ReAuO4 (space group I4_1/a) by r²SCAN (remark: doubtful: it relaxed to a cell whose proportions differ from the given one's by over 8%) → formation energy -1.1 eV per atom
Zn2Pd2Y3Li (space group R-3m) by SevenNet-0 (machine-learned potential) → formation energy -0.4 eV per atom
IrRuSr4O8 (space group C2/m) by SevenNet-0 (machine-learned potential) → formation energy -2.0 eV per atom
HgZnCd4Se2Te4 (space group P3m1) by PET-OMAD-S (machine-learned potential) → formation energy -0.4 eV per atom
RuSc5N6 (space group P-3m1) by GGA-PBEsol → formation energy -1.7 eV per atom
L12 Ni3Ti by LDA → formation energy -0.5 eV per atom; vs experiment: Ni3Ti (P63/mmc): formation enthalpy -140.3 kJ/mol
CdAu4Na2S4 (space group Ibam) by vdW-DF-cx → formation energy -0.5 eV per atom
SnLa2N2S2 (space group P-6m2) by GGA-PBE → formation energy -0.8 eV per atom
MgHfH3 (space group Cmcm) by AM05 (remark: doubtful: it includes the strain energy of another functional's geometry) → formation energy -0.2 eV per atom
Cd2SSe (space group P4/nmm) by LDA (remark: doubtful: it includes the strain energy of another functional's geometry) → formation energy -0.5 eV per atom
PtAg (space group Pm) by r²SCAN (remark: doubtful: it includes the strain energy of another functional's geometry) → formation energy 0.0 eV per atom
ZnTl3Cl5 (space group I4/mcm) by PET-OMat-S (machine-learned potential) → formation energy -1.2 eV per atom
Bi2Ag3Cs3 (space group P-6m2) by GGA-PBEsol → formation energy 0.2 eV per atom
ZnAu3 (space group Pm-3m) by r²SCAN → formation energy -0.1 eV per atom
LaYCuS4 (space group I4mm) by LDA (remark: doubtful: it includes the strain energy of another functional's geometry) → formation energy -1.6 eV per atom
Gd2OSe2 (space group Pnma) by GGA-PBEsol → formation energy -2.5 eV per atom